Simulation summary

Al substituting for P in free-standing puckered monolayer black phosphorus by HSE06 (remark: such values missed their lab check) -> charge-state transition level (0/−) referenced to the VBM 1.70 eV, charge-state transition level (0/−) under the CBM -0.10 eV, absolute (0/-1) transition level (vacuum level = 0) -3.76 eV
the reaction H2* → 2 H* on Al-terminated γ-TiAl(110) precovered with 7.3 I per nm², 1.37 nm² cell by RPBE//rev-vdW-DF2 (remark: not checked against measurements; the surface itself rearranges; the layer rearranges into a lower form than its reference; an adsorbed state may be short-lived; the search may have missed a lower arrangement of the layer; may include a further rebuilding of the surface) -> reaction energy with each species adsorbed separately -1.45 eV
Ruddlesden-Popper phase Ba5Zr4O13, stress-free, space group Ccce, the ideal Ruddlesden-Popper cell's axes a ≤ b by r2SCAN+rVV10 (remark: not checked against measurements; its symmetry isn't settled) -> average cation–anion–cation bond angle between linked octahedra 179.2 deg
hydroxylated monoclinic HfO2(-111) with terminal and bridging OH densities of 2.3 and 2.3 nm⁻² respectively, band of the Hf-O stretch of O bonded to three Hf and Si (one mode per cell) at the reacting site after the step O-H* + Si(nPr)Cl3 → O-Si(nPr)Cl2* + HCl, in-plane cell area of 1.3 nm² by PBEsol (remark: not checked against measurements; the product may have lower forms; less sure, as it couples to atoms that were held) -> infrared intensity I⊥ (per cell, field perpendicular to the surface plane) 0.0 km/mol
zinc-blende GaSb, interstitial Zn atom, neutral charge state, defect density 1×10²⁰ cm⁻³ by r2SCAN + T-matrix and Boltzmann transport (remark: this method missed its lab check) -> κL (300 K, boundary MFP 20 nm) 3.45 W m⁻¹ K⁻¹, κL (300 K, boundary MFP 100 nm) 6.49 W m⁻¹ K⁻¹, κL (300 K, boundary MFP 1000 nm) 11.1 W m⁻¹ K⁻¹
gas-phase ligand exchange Mo((CH3)3CN)2(N(CH3)2)2 + AlH(CH3)2 → MoH((CH3)3CN)2(N(CH3)2) + Al(N(CH3)2)(CH3)2 by ωB97X-D3(BJ) -> length of the newly formed Mo–H bond in the first product 1.72 Å, Mayer bond order (MBO) of the newly formed Mo–H bond in the first product 0.90, partial atomic charge (Hirshfeld) on Mo in product 1 0.65 e, r(Al–N) for the bond formed in the second product 1.78 Å, Mayer bond index for the Al-N bond formed in the second product 1.14, q(Al) (Hirshfeld, second product) 0.57 e
amorphous In-Ga-Zn oxide (In:Ga:Zn = 1:3:2), Ga atom (bonded to 5 O; 3.53 Å from the defect) at an O vacancy holding two H (charge +2; as one H on metal and a hydroxyl; the missing O was bonded to 1 Ga and 3 Zn; nearest metals Zn at 1.8 Å, Zn at 1.9 Å, Ga at 2.2 Å, Zn at 2.9 Å and Ga at 3.3 Å) by r2SCAN (remark: such values missed their lab check; a learned potential made the glass) -> NQCC C_Q for Ga-71 15.8 MHz, EFG asymmetry parameter η 0.21
wurtzite ZnO (P63mc), Os on Zn's site, in its lowest form at each charge by HSE06 (remark: not checked against measurements) -> lowest principal elastic dipole moment at charge +2 and EF = Ev (positive sign: defect expands the lattice) 7.3 eV, median eigenvalue of Pij for q = +2 and EF = Ev (positive = lattice expansion) 12.1 eV, maximum eigenvalue of the elastic dipole tensor Pij for q = +2 and EF = E_VBM (positive = expansive) 12.1 eV
α-Al2O3, Ge at the Al position complexed with Zr at the Al position, most favourable atomic arrangement for each defect charge by r2SCAN (remark: not checked against measurements) -> lowest principal elastic dipole moment at charge -2 and EF = Ev (positive sign: defect expands the lattice) 16.4 eV, median eigenvalue of Pij for q = -2 and EF = Ev (positive = lattice expansion) 62.3 eV, maximum eigenvalue of the elastic dipole tensor Pij for q = -2 and EF = E_VBM (positive = expansive) 62.3 eV
tetragonal Hf0.5Zr0.5O2:Ti (P42/nmc, Ti at 12.5% of cations), film constrained in plane to the (111) net of the polar phase, biaxially strained by -2%, own lowest-energy orientation, alloy modeled by one Hf14Zr14Ti4O64 SQS by r2SCAN (remark: not checked against measurements; the tetragonal cell is distorted, and is tetragonal only on average) -> direction-averaged optical permittivity 5.01
O-precovered Ir(211) (9.1 × 10¹⁴ O cm⁻²): O2* → 2 O*, in-plane cell area 1.09 nm² by optB88-vdW//rev-vdW-DF2 (remark: the same calculation in rev-vdW-DF2 missed its lab check on clean surfaces' barriers; the layer has a lower arrangement that the search missed; the layer rearranges into a higher form than its reference, and a lower one may exist; the search may have missed a lower arrangement of the layer) -> difference in gas-referenced transition-state energy between the covered and clean surfaces (covered − clean) 1.69 eV
amorphous multicomponent oxide with In, Ga and Zn cations in a mole ratio of 3:2:1, In atom (bonded to 5 O; 3.32 Å from the defect) at interstitial H (charge -1; as H on metal; nearest metals Zn at 1.7 Å, Zn at 1.8 Å, Ga at 3.1 Å, Zn at 3.1 Å and Ga at 3.2 Å) by r2SCAN (remark: not checked against measurements; a learned potential made the glass; usually not the lowest form at this charge; without the cell's charged background, about 0.2 eV higher per unit of positive charge; with the core hole its sign may differ) -> initial-state In 1s core-level binding energy shift relative to the In average in the defect-free film 0.25 eV, In 1s binding energy shift in the initial-state approximation, relative to the same atom without the defect -0.03 eV